DFT results

compound  symmetry  functional  remark  result  experimental value
D022 VAl3  I4/mmm  DFT-PBE  -  lattice constant a 3.768 Å; lattice constant c 8.313 Å; mass density 3.712 g/cm3; mean nearest-neighbour distance 2.664 Å  a = 3.78, c = 8.322 Å (tetragonal)
CsBa₂PCl₂  P6̄m2, hexagonal  DFT (LDA)  doubtful  orientationally averaged electronic relative permittivity ε_r,∞ 5.041; mean long-wavelength refractive index 2.245  -